DFT results

Q: What does DFT (PBEsol) give for trigonal potassium lithium magnesium telluride (KLiMgTe2) (space group P3m1, trigonal)?
A: The static dielectric constant κ is 8.

Q: What does HISS give for rhombohedral potassium ruthenium fluoride (KRuF6) (space group R-3, rhombohedral)?
A: The elastic constant C44 is 9.48 GPa, the maximum site-projected spin moment is 1.966 Bohr magnetons, the Poisson's ratio (Hill) is 0.243, the longitudinal sound velocity vl (polycrystalline) is 2.394 km/s, the polycrystalline shear wave velocity is 1.395 km/s and the Debye temperature from elastic constants is 162.5 K.